Crystal	System	Functional	Remark	Si(attacked)–H(leaving) distance [angstrom]	Distance from the molecule-derived Br to the attacked Si site [angstrom]	d(Br_molecule–H_transferred) [angstrom]	Distance d between the departing hydrogen and the hydrogen being transferred [angstrom]
a-Si:H with 10 at.% H (H12Si108 model)	reaction Si-H + HBr → Si-Br + H2 of one molecule with one Si-H bond, at one 1.5 Å bond picked as typical, with the attacked Si bonded to H at 1.50, Si at 2.33, Si at 2.35 and Si at 2.48 Å, and the leaving H to 1 Si, with the molecule beside it, before it reacts	r²SCAN+rVV10	a learned potential made the glass	1.56	3.19	1.53	1.19